Computed values

Task: estimate the r²SCAN result for Nb3Te (Pm-3n).
Answer: smallest unscreened plasma frequency for any polarisation direction 4.64 eV, ω_p (maximum over directions) 4.64 eV, Fermi velocity (RMS average) 5.52 10⁵ m/s, ρλ 12.9 10⁻¹⁶ Ω m², ρ_0λ along the optimal transport axis 12.9 10⁻¹⁶ Ω m² and ρλ along the worst axis 12.9 10⁻¹⁶ Ω m²

Task: estimate the PBE result for Y2CI (P63/mmc).
Answer: smallest unscreened plasma frequency for any polarisation direction 1.52 eV, ω_p (maximum over directions) 3.27 eV, Fermi velocity (RMS average) 3.39 10⁵ m/s, ρλ 22.2 10⁻¹⁶ Ω m², ρ_0λ along the optimal transport axis 16.6 10⁻¹⁶ Ω m² and ρλ along the worst axis 67.8 10⁻¹⁶ Ω m²

Task: estimate the PBEsol result for monoclinic Sr₃Ge₂N₂ (P2₁/m).
Answer: smallest unscreened plasma frequency for any polarisation direction 0.52 eV, ω_p (maximum over directions) 3.81 eV, Fermi velocity (RMS average) 5.15 10⁵ m/s, ρλ 49.6 10⁻¹⁶ Ω m², ρ_0λ along the optimal transport axis 17.5 10⁻¹⁶ Ω m² and ρλ along the worst axis 921.2 10⁻¹⁶ Ω m²

Task: estimate the PBEsol result for CsPd5BiS2 (P4/mmm).
Answer: smallest unscreened plasma frequency for any polarisation direction 0.74 eV, ω_p (maximum over directions) 4.44 eV, Fermi velocity (RMS average) 4.97 10⁵ m/s, ρλ 19.4 10⁻¹⁶ Ω m², ρ_0λ along the optimal transport axis 13.3 10⁻¹⁶ Ω m² and ρλ along the worst axis 285.0 10⁻¹⁶ Ω m²